First-principles data

We ran r²SCAN on a (001)-oriented Sr$_{2}$InRuO$_{6}$ surface in C2/m, #12 and found that its surface energy is 1.53 J/m².

When Ti$_{3}$ZnO in Cmcm, #63 is calculated with r2SCAN+rVV10, the net moment is 0.00 μB per atom.

We ran HSE on ordered AgIn$_{0.5}$Al$_{0.5}$Se$_{0.5}$S$_{1.5}$ in P1, #1 and found that its calculated band gap is 2.09 eV.

We ran HSE on CuAu-I Ga$_{0.5}$Al$_{0.5}$As and found that its calculated band gap is 1.82 eV.

When ThTa$_{2}$O$_{7}$ in C2/m, #12 is calculated with DD-r2SCANH with spin-orbit coupling, the calculated band gap is 4.91 eV.

We ran r²SCAN on the (210) surface of CdZnS2 in P-4m2 and found that its surface energy is 0.65 J/m².

When Cd5Se4S in Imm2 is calculated with r2SCAN+rVV10, the bulk modulus is 56 GPa.

We ran r²SCAN on interstitial fluorine (F$_{i}$) in IrGe in Pnma, #62 and found that its binding energy of one added F atom is -0.16 eV, its volume that one added F atom takes up is 17.8 Å³ and its change of the cell's net moment with one F atom added is 0.00 μB.

We ran r²SCAN on the (01-12) surface of Li4Cu3Ni3Te2O16 in R32 and found that its surface energy is 1.20 J/m².

Experiment gives Hg (solid, R-3m) a work function of 4.43 eV (polycrystal, 173 K). We ran r2SCAN+rVV10 on the (12-32) surface of alpha-Hg in R-3m and found that its work function is 4.37 eV.

We ran r²SCAN on ordered Sr$_{0.9375}$Ca$_{0.0625}$Sc$_{2}$O$_{4}$ in Fmm2, #42 and found that its volume is 12.5 Å³ per atom.

When a native selenium interstitial (Se$_{i}$) in HfZr$_{2}$Se$_{6}$ in P$\bar{3}$m1, #164 is calculated with the study of a defect in HSE06 (with r2SCAN+rVV10's lattice and size correction), the defect's donor level by HSE06, below the conduction-band bottom is 0.99 eV and the defect's deepest level by HSE06, from the nearer band edge is 0.04 eV.

We ran HSE on ZnBeSi$_{2}$N$_{4}$ in P2$_{1}$, #4 and found that its volume is 9.3 Å³ per atom.

Experiment gives Tl (P63/mmc) a work function of 3.7 eV (average over several experimental determinations). When a (10$\bar{1}$1)-oriented α-Tl surface is calculated with r2SCAN+rVV10, the work function is 3.76 eV.

We ran r2SCAN+rVV10 on a (010)-oriented clinopyroxene MgGeO$_{3}$ surface in C2/c, #15 and found that its surface energy is 1.23 J/m².

We ran r²SCAN on SrIr$_{2}$In$_{5}$ in Immm, #71 and found that its net moment is 0.00 μB per atom.